ZnCo2In (P4/mmm) by PBEsol → atomic volume 13.0 Å³/atom
Li₂HgSnSeTe₃ (Cm), +1.6% uniaxial strain along [010] by HSE06 → unit cell dimension a 8.791 Å, unit-cell parameter b 9.099 Å, unit cell dimension c 7.604 Å, crystal density 5.287 g/cm³, mean nearest-neighbor separation 2.646 Å, distance from selenium to the closest atom in its first coordination shell 2.533 Å
IrNiSi (P4₂/mmc) by r2SCAN → unit cell dimension a 3.801 Å, unit cell dimension c 5.622 Å, crystal density 11.41 g/cm³, mean nearest-neighbor separation 2.364 Å
Mg₂NaAlTe₄ (I-42m), on the lattice of Mg2AgAlTe4 by DD-PBE0 → calculated bandgap energy 3.71 eV
TiPd₅P (P4/mmm) by HSE06 (remark: without LO-TO splitting) → ω_max(Γ) 329 1/cm
ZrTiPt (Imma) by r2SCAN → crystal density 10.36 g/cm³, mean nearest-neighbor separation 2.792 Å, unit cell dimension a 5.353 Å, unit-cell parameter b 5.431 Å, unit cell dimension c 7.373 Å, average Pt-site bond length (12 nearest neighbors) 2.896 Å
Ba₂Mg (I4/mmm) by HSE06 → atomic volume 50.9 Å³/atom
ordered ZrS₁.₅Te₀.₅ (Pm) by rev-vdW-DF2 (remark: doubtful: it includes the strain energy of another functional's geometry) → heat of formation -1.49 eV/atom